MgSiO3 (C2/m) by PBEsol -> Voigt–Reuss–Hill shear modulus 69.48 GPa, E_VRH 183.6 GPa; vs experiment: MgSiO3 (perovskite): shear modulus 177 GPa (single crystal, aggregate average, Brillouin spectroscopy); MgSiO3 (phase not stated): Young's modulus 90 GPa (ceramic)
Mn2FeCo (P4mm, #99) by MEAM (force field) -> Voigt–Reuss–Hill shear modulus 49.94 GPa, E_VRH 136.2 GPa, elastic modulus C11 185.3 GPa, elastic modulus C12 164.6 GPa, elastic modulus C13 147.5 GPa, elastic modulus C33 203.4 GPa